First-principles data

When the splitting of surface-bound Mo(N(CH$_{3}$)$_{2}$)4 into the adsorbates Mo(CH$_{3}$NCH$_{2}$)(N(CH$_{3}$)$_{2}$)3 and H on the (110) face of molybdenum carrying 11.4 preadsorbed oxygen atoms per nm² (lateral cell area: 1.75 nm²) is calculated with harmonic transition-state theory on r2SCAN+rVV10//rev-vdW-DF2 (remark: the same calculation in rev-vdW-DF2 missed its lab check on clean surfaces' barriers; includes a transfer of charge that depends on the cell, and is probably overstated; an adsorbed state may be short-lived; it may split as it lands; the layer has a lower arrangement that the search missed; may be too fast, as any rise to the separated fragments isn't counted), the base-10 logarithm of the forward reaction rate constant in s⁻¹ at 200 °C is 5.8, the base-10 logarithm of the forward reaction rate constant in s⁻¹ at 300 °C is 6.7 and the base-10 logarithm of the forward reaction rate constant in s⁻¹ at 400 °C is 7.4.

We ran harmonic transition-state theory on RPBE//rev-vdW-DF2 on the reaction Al(Me-amd)(CH3)* → Al(CH3)* + Me-amd* on Ru(10-11) (Me-amd: N,N'-dimethylacetamidinate) and found that its base-10 logarithm of the forward reaction rate constant in s⁻¹ at 200 °C is 8.6, its base-10 logarithm of the forward reaction rate constant in s⁻¹ at 300 °C is 9.4, its base-10 logarithm of the forward reaction rate constant in s⁻¹ at 400 °C is 9.9 and its log10 of the site-normalized backward rate constant in s⁻¹ at unit coverages, 300 °C is 5.7.

We ran harmonic transition-state theory on r2SCAN+rVV10//rev-vdW-DF2 on the elementary step cyclo[C(CH$_{2}$CH$_{3}$)CH$_{2}$CH$_{2}$CH$_{2}$CH$_{2}$]* → cyclo[C(CH$_{2}$CH$_{3}$)CH$_{2}$CH$_{2}$CH$_{2}$CH]* + H* on the Rh(211) surface (remark: the same calculation in rev-vdW-DF2 missed its lab check on barriers; the slab's lower magnetic state isn't used) and found that its base-10 logarithm of the forward reaction rate constant in s⁻¹ at 200 °C is 13.0, its base-10 logarithm of the forward reaction rate constant in s⁻¹ at 300 °C is 13.0, its base-10 logarithm of the forward reaction rate constant in s⁻¹ at 400 °C is 13.0 and its log10 of the site-normalized backward rate constant in s⁻¹ at unit coverages, 300 °C is 5.8.